Calculated properties

1. gallium at the Σ3 (112)[1-10] symmetric tilt grain boundary in fcc aluminum, solute coverage of one atom per 0.78 nm²: r²SCAN (remark: this method missed its lab check) lowest segregation energy, referenced to a substitutional site in bulk Al (negative values favour segregation) -0.18 eV